Calculated properties

GaAl₅N₃As₃ in P3m1 by PET-OMat-S (machine-learned potential) -> V/N 16.2 A^3/atom